r²SCAN gives Sr3Ca2O5 (C2/m) a volume of 15.8 Å³ per atom.
diffusion Monte Carlo on cohesion (with LDA's fixed nodes, against r2SCAN) predicts that Rb6Ba2CaI12 (R-3) has a correction by diffusion Monte Carlo to the cohesive energy of 0.08 eV per atom.
r²SCAN predicts that LiTa3N4 (Pmma) has a volume of 10.0 Å³ per atom.
r²SCAN gives Zr5C4Sb (R-3m) a density of 6.89 g/cm³, an energy above competing phases of 32 meV/atom, a cohesive energy of 7.09 eV/atom and a states at Fermi level of 0.36 per eV per atom.
r2SCAN+rVV10 predicts that V2O5 (Cm) has a formation energy of -2.46 eV per atom. In the lab, V2O5 (Pmmn) shows a formation enthalpy of -373 kcal/mol (298 K).
r²SCAN gives an YMn2Si2(001) slab (I4/mmm) a work function of 2.88 eV.
r²SCAN predicts that SrV2H7 (C2/c) has a volume of 9.7 Å³ per atom.
r²SCAN predicts that Ba5B29O4 (C2) has a density of 4.32 g/cm³, an energy above competing phases of 9 meV/atom and a cohesive energy of 6.20 eV/atom.
r2SCAN+rVV10 predicts that ZrOSe (P213) has a volume of 16.5 Å³ per atom.
r²SCAN gives Zr2WB4N (R-3m) a volume of 10.1 Å³ per atom.
r²SCAN gives Ti4O3N2 (C2/m) a volume of 10.1 Å³ per atom.
r²SCAN gives the (211) surface of Cd3Cr8GeS16 (P-4m2) (remark: may be polar) a surface energy of 0.78 J/m².
r2SCAN+U gives MnF4 (I41md) an energy to give off F2 of 2.14 eV per molecule and a mass that the first step gives off as F2 of 14.5 %.
r2SCAN+rVV10 predicts that SrSnSe2 (P4/mmm) has a bulk modulus of 51 GPa.
r2SCAN+rVV10 gives BiMoO4 (P21/c) a volume of 13.4 Å³ per atom.
r2SCAN+U predicts that CuZnV2O6 (C2/m) has a net magnetic moment of 0.00 μB per atom.
r²SCAN gives SrSnO (P21/m) a formation energy of -1.87 eV per atom.
r2SCAN+U predicts that Mn2WO5 (P-1) has a formation energy of -2.10 eV per atom.
r2SCAN+rVV10 gives Ge3Se7 (P-1) a net magnetic moment of 0.00 μB per atom.
HSE gives ScBe4C2N (R3m) a calculated least direct gap of 2.70 eV.
HSE predicts that FeAlTeO6 (P-421m) has a calculated band gap of 3.42 eV.
r²SCAN gives Sr2LaSi (C2/c) (remark: the magnetic order is undecided) a net magnetic moment of 0.04 μB per atom.
r²SCAN gives Ag3InHfO5 (P4mm) a formation energy of -1.38 eV per atom.
r²SCAN predicts that In3N (P63/m) has a density of 6.54 g/cm³, an energy above competing phases of 413 meV/atom, a cohesive energy of 2.63 eV/atom and a states at Fermi level of 0.26 per eV per atom.